{"formula": "Fe1 Na1 Nd1 O6 W1", "sg": "P2_1", "xc": "HSE06", "remark": "4f moments left out", "net magnetic moment μ [μB/atom]": 0.0}
{"formula": "K1 Tl1", "sg": "P6_3/mmc", "xc": "optB86b-vdW", "net magnetic moment μ [μB/atom]": 0.0}
{"formula": "In23 Sc8 Zn1", "sg": "P4/mmm", "xc": "r2SCAN", "net magnetic moment μ [μB/atom]": 0.0}
{"formula": "Br6 K4 Mg1", "sg": "R-3c", "xc": "r2SCAN", "net magnetic moment μ [μB/atom]": 0.0}
{"formula": "La8 O24 Sc7 V1", "sg": "P-1", "xc": "HSE06", "remark": "the magnetic order is undecided", "net magnetic moment μ [μB/atom]": 0.1}
{"formula": "C1 Nb1 Ta1", "sg": "P3m1", "xc": "revTPSS", "net magnetic moment μ [μB/atom]": 0.0}
{"formula": "Bi1 I1 O3 Te1", "sg": "P2_1/c", "xc": "r²SCAN+D4", "net magnetic moment μ [μB/atom]": 0.0}
{"formula": "antiperovskite Ti3TlN", "xc": "r2SCAN", "net magnetic moment μ [μB/atom]": 0.0}
{"formula": "Na2ZnSe2", "sg": "Ibam", "xc": "r²SCAN+rVV10", "net magnetic moment μ [μB/atom]": 0.0}
{"formula": "Mg3HgS4", "sg": "P-43m", "xc": "PBE0", "net magnetic moment μ [μB/atom]": 0.0}
{"formula": "Ac1 Cu3", "sg": "P6_3/mmc", "xc": "r2SCAN", "net magnetic moment μ [μB/atom]": 0.0}
{"formula": "Be15 Ge16 P32 Sn1", "sg": "P-4", "xc": "HSE06", "net magnetic moment μ [μB/atom]": 0.0}
{"formula": "Al4 Ga2 O9", "sg": "C2/m", "xc": "r2SCAN", "net magnetic moment μ [μB/atom]": 0.0}
{"formula": "Ba7In3O2", "sg": "I4/mmm", "xc": "r2SCAN", "net magnetic moment μ [μB/atom]": 0.0}
{"formula": "chalcopyrite LiGaTe2", "xc": "HSE06", "net magnetic moment μ [μB/atom]": 0.0}
{"formula": "příbramite (CuSbSe2)", "sg": "Pnma", "xc": "r2SCAN", "net magnetic moment μ [μB/atom]": 0.0}